DFT results

Q: What does ωB97M-V//r²SCAN+rVV10 give for the reaction O-H* + Hf(MeCp)2Me(OMe) → O-Hf(MeCp)2(OMe)* + CH4 (Hf(MeCp)2Me(OMe) = methoxo(methyl)bis(methylcyclopentadienyl)hafnium) at a full inhibitor layer of aniline (bound by aniline + OH* → C6H6N* + H2O; 4.2 per nm²), less one molecule per cell, on a-HfO2 with a surface OH coverage of 6.7 per nm² (1.19 nm² cell) (remark: not checked against measurements; a surface atom is drawn up, over an unknown barrier; an unconfirmed saddle; one patch of a glass that a learned potential made)?
A: The saddle-point energy relative to the isolated reactants is 1.51 eV, the ETS − EIS, with the adsorbed state as initial state (IS) is 2.63 eV and the change in transition-state energy on inhibition, inhibited minus uninhibited, most favourable site on each surface is 2.00 eV.

Q: What does optB88-vdW//r²SCAN+rVV10 give for the reaction O-[C3H9Si]* + Ru(acac)2(CO)2 → O-Ru(acac)(CO)2* + [C3H9Si]acac (Ru(acac)2(CO)2 = bis(acetylacetonato)dicarbonylruthenium) at a full inhibitor layer of (dimethylamino)trimethylsilane (bound by SiMe3(NMe2) + H* → SiC3H9* + C2H7N; 0.7 per nm²) on methylated amorphous SiO2 with 2.8 Si-CH3/nm² and 1.4 OH/nm² (model of SiOCH) (1.45 nm² cell) (remark: not checked against measurements; one patch of a glass that a learned potential made; the slab may have a lower form)?
A: The saddle-point energy relative to the isolated reactants is 2.15 eV, the ETS − EIS, with the adsorbed state as initial state (IS) is 3.46 eV, the ΔE_rxn (separated reactants → adsorbed products) is 1.52 eV and the reaction energy including product desorption, relative to the separated reactants is 1.76 eV.

Q: What does r²SCAN+rVV10 give for the reaction Mo(PhEt)2 → C16H19Mo* + H* (by C-H scission; Mo(PhEt)2 = bis(ethylbenzene)molybdenum) at a full inhibitor layer of acetylacetone (enol) (bound by Hacac → C5H7O2* + ½ H2; 2.7 per nm²), less one molecule per cell, on bare tungsten(110) (1.48 nm² cell) (remark: not checked against measurements)?
A: The saddle-point energy relative to the isolated reactants is -0.99 eV, the ETS − EIS, with the adsorbed state as initial state (IS) is 0.05 eV, the change in transition-state energy on inhibition, inhibited minus uninhibited, most favourable site on each surface is 2.92 eV and the ΔE_rxn (separated reactants → adsorbed products) is -2.13 eV.

Q: What does r²SCAN+rVV10 give for the reaction Ru(tmm)(CO)3 → Ru(tmm)(CO)2* + CO* (Ru(tmm)(CO)3 = tricarbonyl(trimethylenemethane)ruthenium) at a full inhibitor layer of benzenethiol (bound by PhSH → C6H5* + S* + ½ H2; 1.9 per nm²) on bare ruthenium(0001) (1.57 nm² cell) (remark: not checked against measurements; the inhibitors move aside, over an unknown barrier; the top may be a constrained point on the way into the layer)?
A: The saddle-point energy relative to the isolated reactants is 0.65 eV and the change in transition-state energy on inhibition, inhibited minus uninhibited, most favourable site on each surface is 4.59 eV.

Q: What does optB88-vdW//r²SCAN+rVV10 give for the reaction [C5H7O2]* + Mo(MeCp)(CO)2(NO) → [C5H7O2]Mo(MeCp)(CO)(NO)* + CO (Mo(MeCp)(CO)2(NO) = dicarbonyl(methylcyclopentadienyl)(nitrosyl)molybdenum) at a full inhibitor layer of acetylacetone (enol) (bound by Hacac + NH2* → C5H7O2* + NH3; 3.4 per nm²) on amorphous Si3N4, surface groups: 4.3 NH2/nm² + 4.3 NH/nm² (1.16 nm² cell) (remark: not checked against measurements; from a constrained structure, not a true saddle; its edge-sharing tetrahedra may be unusually reactive; one patch of a glass that a learned potential made; the slab has a lower form)?
A: The saddle-point energy relative to the isolated reactants is 0.81 eV and the ETS − EIS, with the adsorbed state as initial state (IS) is 1.63 eV.

Task: estimate the r²SCAN+rVV10 result for the reaction MoF6 → MoF5* + F* at a full inhibitor layer of 3-hexyne (bound by hexyne → C6H9* + ½ H2; 2.8 per nm²), less one molecule per cell, on bare TiN(100) (1.78 nm² cell) (remark: not checked against measurements; an unconfirmed saddle; its electronic state is in doubt).
Answer: saddle-point energy relative to the isolated reactants -4.50 eV, ETS − EIS, with the adsorbed state as initial state (IS) 0.45 eV and change in transition-state energy on inhibition, inhibited minus uninhibited, most favourable site on each surface 0.07 eV

Q: What does HSE06-D3(BJ)//r²SCAN+rVV10 give for the reaction [C6H6N]* + GaMe3 → Me* + [C6H6N]GaMe2 (GaMe3 = trimethylgallium) at a full inhibitor layer of aniline (bound by aniline + OH* → C6H6N* + H2O; 4.5 per nm²), less one molecule per cell, on a-Al2O3 with a surface OH coverage of 7.2 per nm² (1.11 nm² cell) (remark: not checked against measurements; an unconfirmed saddle; one patch of a glass that a learned potential made; the slab has a lower form)?
A: The saddle-point energy relative to the isolated reactants is 0.39 eV and the ETS − EIS, with the adsorbed state as initial state (IS) is 1.30 eV.

Task: estimate the optB88-vdW//r²SCAN+rVV10 result for the reaction Hf(OtBu)4 → Hf(OtBu)3* + OtBu* (Hf(OtBu)4 = tetrakis(tert-butoxo)hafnium) on hydroxylated m-ZrO2(-111) with 4.5 bridging OH/nm² (1.33 nm² cell) (remark: r2SCAN+rVV10 missed its lab check on barriers; a lower path may exist; crowded by its periodic images; the saddle may be that of another motion).
Answer: saddle-point energy relative to the isolated reactants -1.60 eV